{"compound": "delta-vanadyl phosphate", "system": "uniaxial [001] strain of +2%, laterally clamped", "method": "WC", "remark": "doubtful", "hole mass (harmonic mean over directions) [m_e]": 6.055}
{"compound": "MgAg2ZrSe4", "space_group": "#82", "method": "DFT (LDA)", "hole mass (harmonic mean over directions) [m_e]": 1.045}
{"compound": "AgCd2GaTe4", "space_group": "#121", "method": "DFT (r2SCAN)", "hole mass (harmonic mean over directions) [m_e]": 0.220}
{"compound": "WSSe", "space_group": "#187", "system": "(0001) in-plane biaxial strain of +0.5%", "method": "DFT (LDA)", "hole mass (harmonic mean over directions) [m_e]": 0.727}
{"compound": "Ca2AsH", "space_group": "#129", "method": "DFT-PBEsol", "hole mass (harmonic mean over directions) [m_e]": 0.508, "shear modulus (Hill average) [GPa]": 38.19, "Young's modulus (Hill average) [GPa]": 91.81, "elastic constant C11 [GPa]": 93.99, "elastic constant C12 [GPa]": 31.46}
{"compound": "C3Cl3N3", "space_group": "#15", "system": "8 GPa", "method": "rVV10", "hole mass (harmonic mean over directions) [m_e]": 1.227}
{"compound": "Hf3ZrO8", "space_group": "#8", "method": "DFT (r2SCAN)", "hole mass (harmonic mean over directions) [m_e]": 1.085, "energy relative to the Pm order [meV/atom]": -0.104}
{"compound": "SrBa2Te3", "space_group": "#164", "method": "DFT-PBEsol", "hole mass (harmonic mean over directions) [m_e]": 0.353}
{"compound": "In4AlP4As", "space_group": "#160", "system": "+2% biaxial strain parallel to (11-20), zero out-of-plane strain", "method": "DFT (r2SCAN)", "hole mass (harmonic mean over directions) [m_e]": 0.178, "energy relative to the unstrained cell [meV/atom]": 10.03, "mean in-plane stress, positive in tension [GPa]": 3.084}
{"compound": "LiAlSiGeO6", "space_group": "#3", "system": "(010) in-plane biaxial strain of +1%", "method": "DFT (r2SCAN)", "hole mass (harmonic mean over directions) [m_e]": 2.489, "energy relative to the unstrained cell [meV/atom]": 0.913, "mean in-plane stress, positive in tension [GPa]": 1.183}
{"compound": "TeAsBr", "space_group": "C2/m", "method": "LAK", "hole mass (harmonic mean over directions) [m_e]": 0.701}
{"compound": "AsH4Br", "space_group": "#129", "method": "GLLB-SC", "remark": "doubtful", "hole mass (harmonic mean over directions) [m_e]": 1.665}
{"compound": "ZnInAlSeTe3", "space_group": "#1", "method": "DFT (r2SCAN)", "hole mass (harmonic mean over directions) [m_e]": 0.302}
{"compound": "ilmenite-type MgGeO3", "space_group": "R-3", "system": "+1% uniaxial strain along [0001]", "method": "mTASK", "hole mass (harmonic mean over directions) [m_e]": 1.652}
{"compound": "CH8N4O4Te", "space_group": "#2", "system": "(100) in-plane biaxial strain of +1%", "method": "r2SCAN+D3(BJ)", "hole mass (harmonic mean over directions) [m_e]": 2.652, "energy relative to the unstrained cell [meV/atom]": 0.060, "mean in-plane stress, positive in tension [GPa]": 0.071}
{"compound": "C7H8N4Te", "space_group": "#4", "system": "3 GPa", "method": "BEEF-vdW", "hole mass (harmonic mean over directions) [m_e]": 1.870}